Calculated properties

ordered SnS₁.₇₅Se₀.₂₅ [R3m, rhombohedral]; PET-OMAD-S+D3(BJ) (machine-learned potential) (remark: without LO-TO splitting); highest-frequency Γ mode without LO–TO splitting: 320 1/cm
Hf3TaTi2N6 [C2/m]; PET-OMAD-S (machine-learned potential); E_form: -1.80 eV atom⁻¹
ordered Hf₀.₂₅Zr₀.₂₅Ti₀.₅Si [Pm, monoclinic], +2% biaxial strain in the (010) plane; DFT (PBEsol); V/N: 16.2 A^3/atom
NiCu2Al [Cmmm], +3% biaxial strain in the (010) plane, other dimensions held; DFT (PBE); average nearest-neighbour interatomic distance: 2.617 Å; shortest Al–X distance (X in the first shell): 2.617 Å; longest center-to-vertex distance in the Al coordination polyhedron: 2.797 Å
Zr₈C₃N₅ [C2/m, monoclinic], C2/m order with 54% unlike pairs; RPBE; average DOS within approximately ±0.4 eV of the Fermi level: 0.270 states/eV per atom
CaSO₄ [F4̄3m, cubic]; DFT (PBEsol); mass per unit volume: 1.492 g/cm³; average nearest-neighbour interatomic distance: 1.598 Å; lattice parameter a: 8.463 Å; average Ca-site bond length (4 nearest neighbors): 2.183 Å [experimental value: CaSO4 (CaSO4 II (anhydrite), Cmcm): density = 2.96 g/cm³]
ZnCd₆S₇ [Cm, monoclinic], +1.12% shear strain between [100] and [010]; DFT (PBEsol); average nearest-neighbour interatomic distance: 2.467 Å; shortest Cd–X distance (X in the first shell): 2.513 Å; longest center-to-vertex distance in the Cd coordination polyhedron: 2.533 Å
Si3C5 [P-43m]; DFT-LDA; V/N: 8.9 A^3/atom
Tl2O, sheet, +3% biaxial strain in its plane; DFT (PBE); electron affinity χ: 3.47 eV
ordered AgTa₀.₅Nb₀.₅O₃ [R3, rhombohedral]; TPSS; orientationally averaged effective hole mass (harmonic average): 1.649 m0
D022 Al₃Nb [I4/mmm, tetragonal], +0.75% shear strain between [110] and [001]; PET-OMat-S (machine-learned potential) (remark: without LO-TO splitting); highest-frequency Γ mode without LO–TO splitting: 351 1/cm
S [R3̄m, rhombohedral]; r2SCAN meta-GGA (remark: doubtful: it includes the strain energy of another functional's geometry); relative total energy (P3221 phase taken as zero): 625.5 meV per atom